{"compound": "Ni2Nd3SrO8", "space_group": "Amm2", "method": "r2SCAN+U", "formation energy [eV/atom]": -2.82}
{"compound": "(11-1) CuY4Te8 surface", "space_group": "Pc", "method": "r2SCAN+rVV10", "surface energy [J/m2]": 0.62}
{"compound": "Al4Co5Ge", "space_group": "R-3m", "method": "DFT (r2SCAN)", "largest atomic moment [μB]": 0.74, "magnetisation [T]": 0.00, "size of the spin polarisation at Fermi level [%]": 0.00, "lead of parallel spins over the best other order [meV per magnetic atom]": -19}
{"compound": "Mg3Au2", "space_group": "I4/mmm", "system": "(107) surface", "method": "DFT (r2SCAN)", "work function [eV]": 3.74}
{"compound": "Sc6GeS5", "space_group": "C2/m", "method": "DFT (r2SCAN)", "volume [Å³/atom]": 18.3}
{"compound": "Lu5GeS5", "space_group": "C2/m", "method": "Ziman's formula (on r2SCAN's electron-phonon coupling, with PBEsol's spin-orbit correction)", "rise of the phonon-limited resistivity with temperature at 300 K in r2SCAN, with any correction for spin-orbit coupling [% per K]": 0.370}
{"compound": "Rb2S2", "space_group": "P-62m", "method": "hybrid DFT (HSE06)", "calculated least direct gap [eV]": 2.83}
{"compound": "PdAsSe", "space_group": "P213", "method": "DFT (r2SCAN)", "formation energy [eV/atom]": -0.39}
{"compound": "(211) Co4Nb4Si7 surface", "space_group": "I4/mmm", "system": "ISPIN = 1", "method": "DFT (r2SCAN)", "work function [eV]": 4.49}
{"compound": "Cu2ZrTe3", "space_group": "C2/m", "method": "DFT (r2SCAN)", "mean screening shift of Te 3d5/2 [eV]": 0.78}
{"compound": "Mn3V2Ti3", "space_group": "Immm", "method": "DFT (r2SCAN)", "formation energy [eV/atom]": -0.10}
{"compound": "ordered Mg0.5Hg0.5Se", "space_group": "Pmn21", "method": "DFT (r2SCAN)", "electronic permittivity by r2SCAN": 6.76}
{"compound": "Pt4Si", "space_group": "P4/nmm", "method": "r2SCAN, from the optical spectrum", "plasma energy of the free electrons [eV]": 5.49}
{"compound": "LaNiB3O7", "space_group": "Cmme", "system": "(221) surface", "method": "r2SCAN+U", "surface energy [J/m2]": 1.02}
{"compound": "SrNi2As2", "space_group": "I4/mmm", "method": "DFT (PBEsol)", "volume [Å³/atom]": 17.1}
{"compound": "Bi2Cd", "space_group": "P-3m1", "method": "r2SCAN+rVV10", "formation energy [eV/atom]": 0.09}
{"compound": "Sr8Bi4H2O", "space_group": "I4/mmm", "method": "DFT (r2SCAN)", "density [g/cm³]": 5.75, "energy above competing phases [meV/atom]": 3, "cohesive energy [eV/atom]": 3.39}
{"compound": "SrAs2S4", "space_group": "P1", "method": "HSE06 with spin-orbit coupling where it matters, averaged at 300 K, over all directions", "mean hole mass in HSE06 [mₑ]": 1.61}
{"compound": "BaSi4O9", "space_group": "P-6c2", "method": "HSE06, on the structure from r2SCAN", "electronic permittivity in HSE06": 2.70}
{"compound": "InAuSe2", "space_group": "I-42m", "method": "r2SCAN+rVV10", "density [g/cm³]": 7.02, "energy above competing phases [meV/atom]": 11, "cohesive energy [eV/atom]": 3.37}
{"compound": "ZnHgMg2S4", "space_group": "I-42m", "method": "r2SCAN+rVV10", "volume [Å³/atom]": 22.3}
{"compound": "InYBa2Te5", "space_group": "Cmc21", "method": "DFT (r2SCAN)", "lattice thermal conductivity along a at 300 K by the Boltzmann equation in r2SCAN [W/(m K)]": 1.86, "lattice thermal conductivity along b at 300 K by the Boltzmann equation in r2SCAN [W/(m K)]": 0.57, "lattice thermal conductivity along c at 300 K by the Boltzmann equation in r2SCAN [W/(m K)]": 0.80, "free path beyond which half of the heat is carried at 300 K by the Boltzmann equation in r2SCAN [nm]": 19.4, "mean lattice thermal conductivity with one isotope of each element at 300 K by the Boltzmann equation in r2SCAN [W/(m K)]": 1.08, "share of the heat-carrying phonons' scattering that is by four-phonon collisions at 300 K by the Boltzmann equation in r2SCAN [%]": 8.8}
{"compound": "Mg3ZnO4", "space_group": "Cm", "method": "a photodiode's simulation (drift-diffusion, with HSE06's gap and AMSET on r2SCAN's bands)", "photodiode bandwidth [GHz]": 7.01, "bandwidth-efficiency product [GHz]": 7.01, "saturation current density [A/cm²]": 332.2, "quantum efficiency at 248 nm [%]": 100}
{"compound": "CuKCs2F6 double perovskite", "method": "r2SCAN+U", "formation energy [eV/atom]": -2.58}
{"compound": "TcMoB", "space_group": "Cmcm", "method": "DFT (r2SCAN)", "root-mean-square Fermi velocity [10⁵ m/s]": 5.26, "plasma frequency along a [eV]": 6.81, "plasma frequency along b [eV]": 4.89, "plasma frequency along c [eV]": 6.94}
{"compound": "Bi3Se4", "space_group": "R-3m", "method": "r2SCAN+D4", "density [g/cm³]": 7.62, "energy above competing phases [meV/atom]": 78, "states at Fermi level [per eV per atom]": 0.38}
{"compound": "beta-Nb2N", "space_group": "P-31m", "method": "DFT (r2SCAN)", "phonon-limited resistivity at 300 K along the best direction [μΩ cm]": 27.25}
{"compound": "Ta2Ti3C4", "space_group": "P-3m1", "system": "spin-orbit: if heavy", "method": "the Boltzmann equation for a metal (on r2SCAN's electron-phonon coupling, with PBEsol's spin-orbit correction)", "phonon-limited resistivity at 300 K [μΩ cm]": 20.62, "phonon-limited resistivity at 300 K along the best direction in r2SCAN, with any correction for spin-orbit coupling [μΩ cm]": 19.95, "ratio of the highest to the lowest resistivity by direction in r2SCAN, with any correction for spin-orbit coupling": 1.11, "mean free path of electrons at 300 K in r2SCAN, with any correction for spin-orbit coupling [nm]": 11.2, "Drude lifetime of the electrons at 300 K in r2SCAN, with any correction for spin-orbit coupling [fs]": 18.3, "resistivity at 300 K of a square wire 8 nm wide in r2SCAN, with any correction for spin-orbit coupling [μΩ cm]": 44.2}
{"compound": "ZnBaLiKF6", "space_group": "F-43m", "method": "hybrid DFT (HSE06)", "calculated band gap [eV]": 8.29}
{"compound": "Tm2C2Te", "space_group": "C2/c", "method": "r2SCAN+rVV10", "volume [Å³/atom]": 18.8}
{"compound": "Al2YErO6", "space_group": "Pmc21", "method": "DFT (r2SCAN)", "volume [Å³/atom]": 10.1}
{"compound": "Al2Fe3Ge", "space_group": "P-3m1", "method": "DFT (r2SCAN)", "density [g/cm³]": 6.67, "energy above competing phases [meV/atom]": 132, "cohesive energy [eV/atom]": 4.24, "states at Fermi level [per eV per atom]": 0.67}